A Ga atom (neighbours O at 1.81, 1.84, 1.86 and 1.94 Å; nearest metal Ga at 3.06 Å; 3.1 Å from the defect) at an O vacancy (charge +1; the missing O was bonded to 2 Ga and 2 Zn; nearest metals Ga at 2.0 Å, Ga at 2.1 Å, Zn at 2.5 Å, Zn at 2.7 Å and Ga at 3.1 Å) in amorphous Ga-Zn-O with Ga:Zn = 5:1 was studied in HSE06 on r²SCAN geometries (remark: not checked against measurements; a learned potential made the glass; this method's Ga and In couplings were 30 to 70% too small in two measured radicals; the isotropic part lacks core polarization; this form is never the stable one in HSE06), where its ⁶⁹Ga isotropic hyperfine coupling constant equals 116 MHz, its smallest-magnitude principal value of the ⁶⁹Ga hyperfine tensor equals 113 MHz, its principal value of A(⁶⁹Ga) with the second-largest magnitude equals 114 MHz and its principal ⁶⁹Ga hyperfine coupling constant of largest magnitude equals 122 MHz. A Ga atom (neighbours O at 1.83, 1.87, 1.88 and 1.91 Å; nearest metal Zn at 2.98 Å; 4.57 Å from the defect) at an O vacancy (charge +1; the missing O was bonded to 2 Ga and 2 Zn; nearest metals Ga at 1.8 Å, Zn at 2.0 Å, Zn at 2.3 Å, Ga at 2.4 Å and Ga at 3.6 Å) in melt-quenched amorphous InGaZnO4 (quench rate 3 K/ps) was studied in LAK on r²SCAN geometries (remark: not checked against measurements; a learned potential made the glass; the isotropic part lacks core polarization; this form is never the stable one in HSE06), where its ⁶⁹Ga isotropic hyperfine coupling constant equals 57.2 MHz, its smallest-magnitude principal value of the ⁶⁹Ga hyperfine tensor equals 54.7 MHz, its principal value of A(⁶⁹Ga) with the second-largest magnitude equals 54.9 MHz and its principal ⁶⁹Ga hyperfine coupling constant of largest magnitude equals 61.9 MHz. A Ga atom (neighbours O at 1.87, 1.87 and 1.87 Å; H at 1.64 Å; nearest metal Ga at 3.09 Å; 1.64 Å from the defect) at an O vacancy holding one H (charge 0; as H on metal; the missing O was bonded to 3 Ga; nearest metals Ga at 1.8 Å, Ga at 2.2 Å, Ga at 2.2 Å, Ga at 3.0 Å and Ga at 3.2 Å) in amorphous Ga2O3 was studied in HSE06 on r²SCAN geometries (remark: not checked against measurements; a learned potential made the glass; this method's Ga and In couplings were 30 to 70% too small in two measured radicals; the isotropic part lacks core polarization; this form is never the stable one in HSE06), where its ⁶⁹Ga isotropic hyperfine coupling constant equals 1232 MHz, its smallest-magnitude principal value of the ⁶⁹Ga hyperfine tensor equals 1198 MHz, its principal value of A(⁶⁹Ga) with the second-largest magnitude equals 1199 MHz and its principal ⁶⁹Ga hyperfine coupling constant of largest magnitude equals 1298 MHz.